First-principles data

We ran HSE06 hybrid DFT on a 2D form of germanium monosulfide (in the unit cell of GeSe) and found that its electron affinity χ is 3.3 eV. When a 2D form of BiInBr6 (+4.8% in-plane biaxial strain) is calculated with GGA-PBE, the electron affinity χ is 4.3 eV. When a 2D form of antimony telluride (+3% in-plane biaxial strain) is calculated with HSE06 hybrid DFT, the electron affinity χ is 4.6 eV. When a 2D form of magnesium alanate (+1.5% in-plane biaxial strain) is calculated with GGA-PBEsol, the electron affinity χ is 3.4 eV. We ran r2SCAN meta-GGA on a 2D form of Sb2Se2Te (+2.25% in-plane biaxial strain) (remark: doubtful) and found that its electron affinity χ is 5.0 eV. When a 2D form of ordered BiGaSe0.5S1.5Te is calculated with GGA-PBEsol (remark: doubtful), the electron affinity χ is 4.9 eV. We ran HSE06@PBE on a sheet of CdSn5O6 (remark: doubtful) and found that its electron affinity χ is 3.1 eV. We ran DFT-LDA on a 2D form of CdBi2S4 and found that its electron affinity χ is 5.6 eV. When a sheet of Bi5SbSeTe8 is calculated with GGA-PBE, the electron affinity χ is 4.5 eV. We ran DFT-LDA on a 2D form of GeTaVS6 (in the unit cell of SnTaVS6) and found that its electron affinity χ is 5.6 eV. When a 2D form of ordered ZrS1.5Se0.5 is calculated with HSE06@PBE, the electron affinity χ is 4.9 eV. We ran PBE0@PBE on a sheet of HfSn2S5Se and found that its electron affinity χ is 4.9 eV. We ran HSE03 on a 2D form of MoSSe and found that its electron affinity χ is 3.9 eV. We ran GGA-PBE on a 2D form of CdSnCl6 and found that its electron affinity χ is 5.0 eV. When a 2D form of Sn3PbO4 (uniaxially strained in-plane by -0.8%, normal to a shortest lattice vector) is calculated with GGA-PBEsol (remark: doubtful), the electron affinity χ is 2.7 eV. When a 2D form of boron nitride (uniaxial ε = -2.4% along the shortest lattice translation) is calculated with DFT-LDA, the electron affinity χ is 1.4 eV. When a 2D form of copper tungsten sulfide (+4% in-plane biaxial strain) is calculated with WC, the electron affinity χ is 4.3 eV. We ran r2SCAN meta-GGA on a 2D form of ZrSSe (remark: doubtful) and found that its electron affinity χ is 5.1 eV. When a 2D form of ordered Sn0.5Ge0.5Se is calculated with DFT-LDA, the electron affinity χ is 4.3 eV. We ran GGA-PBEsol on a 2D form of ScSbTe3 (remark: doubtful: the k-points may have missed a band edge, or a crossing of bands) and found that its electron affinity χ is 3.4 eV. We ran HSE06 hybrid DFT on a 2D form of In2SbI (remark: doubtful) and found that its electron affinity χ is 2.4 eV. We ran GGA-PBE on a 2D form of cobalt chloride (uniaxially strained in-plane by +0.5%, normal to a shortest lattice vector) and found that its electron affinity χ is 5.9 eV. We ran HSEsol on a 2D form of ordered MoS1.5Se0.5 (remark: doubtful) and found that its electron affinity χ is 3.8 eV. When a 2D form of GeBiSbTe4 is calculated with PW91, the electron affinity χ is 4.2 eV. We ran GGA-PBE on a 2D form of ordered W0.5Mo0.5S2 (+4% in-plane biaxial strain) and found that its electron affinity χ is 4.7 eV. When a 2D form of ordered MoTe1.5S0.5 is calculated with GGA-PBEsol (remark: doubtful), the electron affinity χ is 3.6 eV. When a 2D form of antimony trisulfide (uniaxial ε = +4.8% along the shortest lattice translation) is calculated with GGA-PBEsol, the electron affinity χ is 5.5 eV. We ran GGA-PBEsol on a sheet of Mo3Se5Te (remark: doubtful) and found that its electron affinity χ is 3.6 eV. We ran GGA-PBEsol on a sheet of Mo2SSe3 (+1.5% uniaxial strain along a shortest lattice vector) (remark: doubtful) and found that its electron affinity χ is 3.8 eV. When a sheet of PbZnSe2 (+4.5% biaxial strain in its plane) is calculated with PBE0@PBE (remark: doubtful), the electron affinity χ is 5.3 eV. When a sheet of Hf3ZrSe8 (+0.75% biaxial strain in its plane) is calculated with WC, the electron affinity χ is 5.1 eV. We ran rSCAN on a sheet of V2MoO8 (+1% uniaxial strain along a shortest lattice vector, other dimensions held) (remark: doubtful) and found that its electron affinity χ is 7.3 eV.